Calculated properties

* aqueous-phase [Co(OH)$_4$(H$_2$O)$_2$]−, S = 0 state in an octahedral environment: B3LYP-D4/C-PCM with 12 explicit outer waters ⟨r(Co–O$_{OH}$)⟩ 1.906 Å, mean Co–O(H2O) bond length 2.010 Å, mean count of donated hydrogen bonds to outer-sphere water 6, mean H-bond count with outer waters (solute as acceptor) 8.5